DFT results

solid Fe2(C4H8S2)(CO)6 (C4H8S2 has SMILES CCC([S-])C[S-]), molecular crystal, space group P-1, 4 formula units per primitive cell, an ordered model of a disordered crystal / rev-vdW-DF2 / mean Fe-C bond length: 1.770 Å / mean Fe-S bond length: 2.249 Å / mean bridged Fe-Fe distance: 2.505 Å / shortest intermolecular S-H contact: 2.73 Å / shortest intermolecular O-H contact: 2.50 Å / shortest intermolecular O-C contact: 3.14 Å